Calculated properties

| crystal | case | method | remark | onset of the O K-edge absorption (where the cross-section reaches 0.25 Mb) [eV] | centroid of the O K-edge absorption (over 528 to 548 eV) [eV] | peak energy of the O K-edge absorption (1st of 3 peaks) [eV] | peak energy of the O K-edge absorption (2nd of 3 peaks) [eV] | peak energy of the O K-edge absorption (3rd of 3 peaks) [eV] |
|---|---|---|---|---|---|---|---|---|
| amorphous InGaZnO$_4$ (a-InGaZnO$_4$) | O atom (neighbours Ga at 1.93 Å (which has 4 O), Zn at 1.98 Å (5 O), Zn at 2.14 Å (4 O), In at 2.15 Å (6 O)), defect-free, quenched sample 3, 1 eV broadening, energy scale calibrated to ZnO's measured peak | r2SCAN with half a core hole | such values missed their lab check; a learned potential made the glass | 532.42 | 538.62 | 534.8 | 539.2 | 544.6 |